{"formula": "Cmcm V2B3(010) on Fm-3m Mg2Si(110)", "xc": "r2SCAN+rVV10", "remark": "this method failed a lab check: work of separation", "W_sep [J/m2]": 2.64}
{"formula": "P213 RhSi(110) on P6/mmm LaZn5(11-21)", "xc": "r2SCAN+rVV10", "W_sep [J/m2]": 2.47, "shortest distance across the interface [Å]": 2.32, "contact potential difference [eV]": 1.38}
{"formula": "Fm-3m NbN(100) on Pnma TiSi(210)", "xc": "r2SCAN+rVV10", "W_sep [J/m2]": 1.86, "shortest distance across the interface [Å]": 1.91, "contact potential difference [eV]": -1.28}
{"formula": "TiAl(101) on top of LaScO3(001) (orthorhombic perovskite structure)", "xc": "r2SCAN+rVV10", "remark": "this method failed a lab check: a work of adhesion's change between two substrates", "W_sep [J/m2]": 1.75, "min(W_sep, 2γ_metal) [J/m2]": 1.75, "contact angle [deg]": 98}
{"formula": "Fd-3m NdPt2(100) on Fm-3m YSe(100)", "xc": "r2SCAN+rVV10", "W_sep [J/m2]": 1.78, "shortest distance across the interface [Å]": 2.62, "contact potential difference [eV]": 1.62}
{"formula": "I4/mcm Ta5Si3(211) on Pnma BaBr2(100)", "xc": "r2SCAN+rVV10", "remark": "this method failed a lab check: work of separation", "W_sep [J/m2]": 0.68}
{"formula": "P-3m1 Sb2Te(0001) on P-3m1 SnS2(0001)", "xc": "r2SCAN+rVV10", "remark": "this method failed a lab check: work of separation", "W_sep [J/m2]": 0.26}
{"formula": "Cmcm SrSn(010) on C2/m AlWO4(20-1)", "xc": "r2SCAN+rVV10", "remark": "this method failed a lab check: work of separation", "W_sep [J/m2]": 1.37}
{"formula": "Ir(111) on top of Si2N2O(010) (sinoite structure)", "xc": "r2SCAN+rVV10", "remark": "this method failed its lab check", "W_sep [J/m2]": 2.36, "min(W_sep, 2γ_metal) [J/m2]": 2.36, "contact angle [deg]": 101}
{"formula": "Cr(110) on top of VN(110) (rock salt structure)", "xc": "r2SCAN+rVV10", "W_sep [J/m2]": 4.19, "min(W_sep, 2γ_metal) [J/m2]": 4.19, "contact angle [deg]": 70, "separation between the metal and substrate slabs [Å]": 1.79}
{"formula": "Fm-3m NiSi2(111) on Fm-3m Rh2P(111)", "xc": "r2SCAN+rVV10", "W_sep [J/m2]": 2.93, "shortest distance across the interface [Å]": 2.50, "contact potential difference [eV]": 0.09}
{"formula": "P6/mmm ThNi2(10-10) on F-43m NbFeSb(110)", "xc": "r2SCAN+rVV10", "remark": "this method failed a lab check: work of separation", "W_sep [J/m2]": 3.88}
{"formula": "Pmc2_1 AlInN2(100) [wurtzite (11-20)] on Pnma Sb2Se3(100)", "xc": "r2SCAN+rVV10", "W_sep [J/m2]": 0.53, "shortest distance across the interface [Å]": 2.17, "dipole-induced potential shift at the interface [eV]": -0.66}
{"formula": "P6/mmm NbB2(10-11) on P6_3/mmc ScTe(10-10)", "xc": "r2SCAN+rVV10", "W_sep [J/m2]": 1.14, "shortest distance across the interface [Å]": 2.32, "contact potential difference [eV]": 0.81}
{"formula": "I-42d AgAlSe2(101) on I-42d AgGaSe2(101)", "xc": "r2SCAN+rVV10", "W_sep [J/m2]": 1.07, "minimum film–substrate interatomic distance [Å]": 2.39, "dipole-induced energy shift at the interface [eV]": 0.27}
{"formula": "Fm-3m HfB12(100) on P-3m1 Sb2Te(0001)", "xc": "r2SCAN+rVV10", "W_sep [J/m2]": 0.95, "shortest distance across the interface [Å]": 2.21, "contact potential difference [eV]": 0.41}
{"formula": "Pm-3m Ti3AlC(100) on Fm-3m GeTe(100)", "xc": "r2SCAN+rVV10", "remark": "this method failed a lab check: work of separation", "W_sep [J/m2]": 1.99}
{"formula": "P63/mmc Zr(0001) on P212121 As2O5(101)", "xc": "r2SCAN+rVV10", "remark": "this method failed a lab check: work of separation", "W_sep [J/m2]": 7.00}
{"formula": "Al3Sc(111) on WSi2(110) (molybdenum disilicide structure)", "xc": "r2SCAN+rVV10", "W_sep [J/m2]": 3.03, "min(W_sep, 2γ_metal) [J/m2]": 3.00, "contact angle [deg]": 0, "separation between the metal and substrate slabs [Å]": 2.19}
{"formula": "P-4m2 HgCdTe2(100) [zincblende (110)] on Pnma GeSe(100)", "xc": "r2SCAN+rVV10", "W_sep [J/m2]": 0.25, "shortest distance across the interface [Å]": 3.22, "dipole-induced potential shift at the interface [eV]": -0.19}
{"formula": "Fm-3m NbC(100) on Cmc2_1 Rb2S3(110)", "xc": "r2SCAN+rVV10", "remark": "this method failed a lab check: work of separation", "W_sep [J/m2]": 0.46}
{"formula": "Fm-3m CaF2(111) on R-3m Bi2Te3(0001)", "xc": "r2SCAN+rVV10", "W_sep [J/m2]": 0.20, "shortest distance across the interface [Å]": 3.20, "dipole-induced potential shift at the interface [eV]": 0.02}
{"formula": "Pm-3m PdCu3(110) on Ia-3 In2O3(110)", "xc": "r2SCAN+rVV10", "remark": "this method failed a lab check: work of separation", "W_sep [J/m2]": 2.01}
{"formula": "Bi(0001) on top of YF3(111) (β-YF3 structure)", "xc": "r2SCAN+rVV10", "remark": "this method failed a lab check: a work of adhesion's change between two substrates", "W_sep [J/m2]": 0.28, "min(W_sep, 2γ_metal) [J/m2]": 0.28, "contact angle [deg]": 95}